Calculated properties

| compound | symmetry | case | method | remark | result |
|---|---|---|---|---|---|
| isolated slab with 6 metal-atom layers built from bulk ferroelectric Pca21 Hf0.5Zr0.5O2 in the (100) orientation | - | polar c axis, alternating Hf/Zr planes, 1 × (O → 2 F) per 26 Å² surface cell on each side | one-shot HSE06 on r²SCAN+rVV10 orbitals and geometries | not checked against measurements; the bare film is only metastable | ΔE per O → 2 F exchange vs. the bare slab (HF in, H2O out, negative if favorable) -2.422 eV; shift in bulk-based ionization potential from the bare-slab value (averaged over both surfaces) 0.33 eV |
| BH2 adsorbed on a (111) rhodium surface already carrying 1.9 acetylacetonate groups per square nanometer | - | 1.57 nm² cell, acac: acetylacetonate | RPBE//rev-vdW-DF2 | the same calculation in rev-vdW-DF2 missed its lab check on clean surfaces | ΔE_form (ref. BH3(g) and H2(g)) -1.63 eV |
| θ-Al2O3 | - | Ga–Mg complex (Ga(Al)–Mg(Al)), charge 0, spin 1/2, on the Al site with 4 O at a mean 1.77 Å and the Al site with 6 O at a mean 1.93 Å, about C1 symmetry, nucleus: O with 3 Al at 1.76 to 1.90 Å, 2.92 Å from the atom with the most spin | r²SCAN on HSE06 geometries | HSE06, which gave the structure, may spread the hole too far; in a test radical the isotropic part was over 25% off the all-electron value | ¹⁷O A_iso -9.35 MHz; anisotropic ¹⁷O hyperfine coupling constant b (A∥ = a + 2b) -9.25 MHz |
| amorphous oxide of Ga and Zn in the atomic ratio 1:1 | - | O atom (bonded to 2 Ga and 1 Zn at 1.83 to 1.98 Å), pristine, quenched model 7 | HSE06 on r²SCAN geometries | such values missed their lab check; a learned potential made the glass | ¹⁷O C_Q 5.78 MHz |
| non-crystalline In2O3 | - | O atom (bonded to 3 In; to 4 In without the defect; 3.11 Å from the defect) at interstitial H (charge -1; as a hydroxyl; nearest metals In at 2.5 Å, In at 2.6 Å, In at 2.8 Å, In at 2.9 Å and In at 3.3 Å) | LAK on r²SCAN geometries | such values missed their lab check; a learned potential made the glass; it may ionize in a larger cell; metals trap two of the electrons, and in HSE06 such forms are almost never as stable as charge +1 | ¹⁷O C_Q 2.98 MHz |
| NiAl | Pm-3m, No. 221 | vacancy-mediated Re diffusion, on the Al sublattice, in a pair with one Al vacancy | RPBE on r²SCAN geometries | not checked against measurements; an upper bound; activation energies built on it missed their lab check | barrier to long-range 3D migration 1.91 eV; maximum saddle-point energy of the dopant-moving jumps, with the lowest dopant–vacancy pair as zero 1.47 eV |
| an isolated pair of neutral Lu and Re atoms | - | lowest electronic state found, head-on collision, by centre-of-mass energy | scalar-relativistic MP2 | not checked against measurements; lacks spin-orbit coupling, which matters here; less sure, as one determinant describes the pair poorly; far from CCSD(T), as second order isn't enough | apsis of the collision at 1 eV 1.840 Å |
| aqueous reaction Zn(OH)(H2O)2-OSn(OH)3 + HF (Zn-O scission, cluster model of In, Ga, Zn or Sn oxide, e.g. IGZO, ITO) | - | microsolvated by 3 extra waters, 1 mol/L etchant, metal binds the entering ligand first | B3LYP-D4/C-PCM | this method missed its lab check; the metal has fewer neighbors than in many solids, so may react far more easily than its film; the metal may hold too few waters; ωB97M-V's barriers on metals are below measured ones; forms with a further bridge, which can be much lower, were left out | Gibbs free energy at 25 °C of the upper point relative to the lower point (points taken from the ωB97M-V barrier) 27.2 kJ mol⁻¹ |
| Zn(C2H5)2 adsorbed on Ir(111) with an Cl precoverage of 6.8 nm⁻² | - | surface cell area 1.03 nm² | rev-vdW-DF2 | this method missed its lab check on clean surfaces; an adsorbed state may be short-lived; it may split as it lands | adsorption energy (negative values indicate binding) -1.21 eV; change in adsorption energy relative to the clean surface (positive = weaker binding) 0.66 eV |
| polar orthorhombic (Pca21) HfO2 with Gd on 6.25% of the cation sites and compensating vacancies on 1.56% of the O sites | - | (111) film at +2% biaxial strain, one quasi-random Hf30Gd2O63 cell, uniform polarization reversal with the polar and spacer layers swapping roles | r²SCAN+rVV10 | - | mean anion displacement relative to the cations 0.477 Å; path-averaged Z* per anion -1.93 e |
| vdW bilayer of In2S3 with α-In2Se3-type layers stacked AcBbA BcCaB and their four-coordinate sides in contact | - | vertical pressure P_z = 1 GPa, site labels in bottom-up order, uppercase anions | rev-vdW-DF2 | not checked against measurements; a layer's own planes slip at some shifts, so it may keep its form only by symmetry | E_VBM − E_vac (top side) -7.192 eV; E_C − E_vac,top -6.294 eV |
| transition state 2 in the aqueous-phase scission of the W-O bond of WO2(OH)-OWO2OH, a cluster model of WO3, by intact-O-O H2O2 | - | 3 further explicit waters, etchant at 1 mol/L, a path on which the metal first binds the new group; at this point: H transfer | ωB97M-V/SMD//B3LYP-D4 | - | WBI of the W–O bond to the leaving group 0.62 |
| amorphous oxide of Ga and Zn in the atomic ratio 2:1 | - | Ga atom (bonded to 4 O and 1 H; to 4 O without the defect; 2.10 Å from the defect) at an O vacancy with one H 2.0 Å away (charge -1; as H on metal; the missing O was bonded to 2 Ga and 2 Zn; the metals nearest to the vacant site are Ga at 1.5 Å, Zn at 1.6 Å, Ga at 2.0 Å, Zn at 2.7 Å and Zn at 2.8 Å) | r²SCAN | such values missed their lab check; a learned potential made the glass; metals trap two of the electrons | ⁷¹Ga quadrupolar coupling constant C_Q 13.9 MHz; electric-field-gradient (EFG) asymmetry η 0.26 |
| wurtzite GaN | P63mc | Fe on Ga's site next to In on Ga's site, charge 0, spin 5/2, about Cs symmetry, nucleus: Ga with 4 N at 1.93 to 1.96 Å, 3.22 Å from the atom with the most spin, mean of 2 alike | HSE | - | nuclear quadrupole coupling constant (NQCC) of gallium-69 -4.00 MHz; EFG asymmetry (V_xx − V_yy)/V_zz 0.89; net spin within the atom's Voronoi cell 0.010 electrons; local s-channel spin population (PAW-sphere projection) 0.002 electrons; p-orbital spin population in the atom's PAW sphere 0.006 electrons; N_d↑ − N_d↓ in the atom's PAW sphere 0.004 electrons |
| bare Co(0001) | - | C atom (bonded to H, 2 C and Ru; one of 5 alike) of intact adsorbed RuCp2, coverage 1.19 per nm² | PBEsol ΔSCF on r²SCAN+rVV10 geometries | not checked against measurements; partly dissociated, with a bond stretched by over 18%; at best metastable, as a reacted form is lower | C 1s CLS (reference: C bonded to H, 2 C and Ru in RuCp2 gas, adsorbate-free surface WF added) -0.38 eV |
| alpha-cristobalite SiO2 (101) surface bearing 4.9 F per square nanometre | - | ligand transfer F* + SnCl4 → Cl* + SnFCl3, which hands Cl to a top Si atom (originally bonded to 3 O and 1 F), 1.63 nm² surface cell | HSE06-D3(BJ)//r²SCAN+rVV10 | not checked against measurements | adsorption energy E_ads prior to reaction, with negative values for exothermic adsorption -0.45 eV; ΔE (separated reactants → separated products) 0.85 eV; final-state energy before desorption, relative to the separated reactants 0.37 eV; desorption energy of the gaseous reaction product 0.48 eV |
| ordered AlSb0.5As0.5 | P-4m2, No. 115 | substitutional Rh on the Al site (Rh(Al)), alloy with ordered site occupancies | HSE | spin-orbit coupling matters here, and is left out; less sure for a partly filled d or f shell | (0/+) thermodynamic transition level above the valence band edge 0.13 eV; (0/+) thermodynamic transition level below the conduction band edge 1.21 eV; (−/0) thermodynamic transition level above the valence band edge 1.07 eV; (−/0) thermodynamic transition level below the conduction band edge 0.27 eV |
| rhombohedral YOF | R-3m, No. 166 | substitutional Sc on the Y site (Sc(Y)), each chemical potential set to the energy per atom of the pure element | r²SCAN with HSE06 band edges | not checked against measurements | formation energy (E_F = E_g/2) 0.80 eV; q minimizing the formation energy E_f(q) at E_F = E_g/2 above the VBM 0.00 e |
| beta-Ga2O3 | C2/m, No. 12 | substitutional Re on the Ga site (Re(Ga)), charge +1, spin 3/2, on the Ga site with 6 O at a mean 2.00 Å, about Cs symmetry, nucleus: O with 2 Ga at 1.85 Å and 1 Re at 2.00 Å, 2.0 Å from the atom with the most spin | HSE | - | principal component of A(¹⁷O) with the smallest absolute value 0.55 MHz; intermediate-magnitude principal value of the ¹⁷O hyperfine tensor 4.88 MHz; principal component of A(¹⁷O) with the largest absolute value -6.44 MHz; core correction A_1c to the ¹⁷O Fermi-contact hyperfine coupling 3.25 MHz |
| Ga monomer on bare InAs(110) | - | - | r²SCAN+rVV10 | this method missed its lab check on barriers | E_d (hopping, easiest direction) 0.212 eV; hopping barrier in the direction with the second-lowest diffusion barrier 0.468 eV |
| dimer-reconstructed Si(100)-(2×1) surface with each dimer atom capped by one Cl | - | etch step (*Si)GeCl3 + *Si-Cl → *Si-*Si + GeCl4(g), where the two that stay were already bonded before the step (GeCl4 leaving, with a neighbour's Cl; once the site has reacted with 2 Cl2; Ge in place of the reacting Si atom), 1.18 nm² surface cell | HSE06-D3(BJ)//r²SCAN+rVV10 | r2SCAN+rVV10 missed its lab check on barriers; includes the strain of a crowded layer | reverse barrier from the adsorbed products 0.53 eV |
| AuAl2 | Fm-3m, No. 225 | N at a vacancy of Au near Au on Al's site | LAK + defect scattering theory | not checked against measurements; spin-orbit coupling would change it | dilute-limit defect resistivity per at.% 21.1 μΩ cm per at.% |
| m-HfO2(010) between two Mo(110) contacts (5.6 extra O/nm²) | - | Hf atom (bonded to 6 O at 2.04 to 2.23 Å; 2.1 Å from the defect's centre; 3.2 Å into the monoclinic HfO2(010) from the electrode's outer plane) at an O vacancy (4.4 Å into the monoclinic HfO2(010) from the electrode's outer plane) in a stack | r²SCAN | one small model of the interface | ground-state atoms-in-molecules (AIM) charge on Hf 2.10 e; electron gain on the core-hole atom in bands within about 1 eV of the Fermi level 0.15 |
| short-circuited TiN(111)/wz-Al0.67Sc0.33N(0001)/TiN(111) heterostructure with each electrode terminated by its Ti plane | - | 8 cation planes thick, ordered alloy with zigzag chains of the rarer cation, rock-salt TiN strained to fit the film, abrupt single-domain model, polarized from bottom to top, with one added H atom in the layer of cation plane 5 from the bottom, one per 55 Å², neutral cell | LDA on r²SCAN+rVV10 geometries | not checked against measurements; the electrode is strained by up to 5.6% | ΔE_f(added H), H2 reference at 0 K, uncorrected 1.01 eV |